First-principles data

crystal, symmetry, method, result
francium potassium europium bromide (Fr₂KEuBr₆), No. 225, r2SCAN+rVV10, magnitude of the Eu spin magnetic moment with spin-orbit coupling 6.18 Bohr magnetons; net spin moment μ_S from a spin-orbit calculation 5.99 μB per formula unit
aluminum chromium tungsten oxide (AlCrW₂O₈), No. 13, r2SCAN+U, magnitude of the Cr spin magnetic moment with spin-orbit coupling 2.42 Bohr magnetons; magnitude of the W spin magnetic moment with spin-orbit coupling 0.39 Bohr magnetons
thallium silver uranium bromide (Tl₂AgUBr₈), No. 10, r2SCAN+U, magnitude of the U spin magnetic moment with spin-orbit coupling 1.16 Bohr magnetons
intermetallic MoNiPt₆, No. 12, r2SCAN meta-GGA, magnitude of the Ni spin magnetic moment with spin-orbit coupling 0.93 Bohr magnetons; net spin moment μ_S from a spin-orbit calculation 1.36 μB per formula unit
intermetallic V₂CrIr₅, No. 55, r2SCAN meta-GGA, magnitude of the Cr spin magnetic moment with spin-orbit coupling 2.61 Bohr magnetons
Cs₂OsCl₂F₄, No. 69, r2SCAN+rVV10, magnitude of the Os spin magnetic moment with spin-orbit coupling 0.91 Bohr magnetons
intermetallic Mg₂ZrSn, No. 123, r2SCAN meta-GGA, magnitude of the Zr spin magnetic moment with spin-orbit coupling 0.37 Bohr magnetons
lithium thallium manganese bromide (Li₂TlMnBr₆), No. 148, r2SCAN+U+rVV10, magnitude of the Mn spin magnetic moment with spin-orbit coupling 4.49 Bohr magnetons